| Compound | System | Method | Remark | Stable charge state across the In0.5Ga0.5As band gap [e] |
|---|---|---|---|---|
| an As dangling bond (backed by one Al, one Ga and one In) with added SH near the interface of Al2O3 on As-terminated In0.5Ga0.5As(001) | 1.1 Å into the In0.5Ga0.5As from interface 1, the upper As-terminated (001) face of In0.5Ga0.5As against Al2O3 | r2SCAN meta-GGA | one site in one model; shallow levels aren't counted; a lower structure may be missing; the passivant doesn't stay bonded at the defect; the defect moves or rebonds away from this site | 0.00 |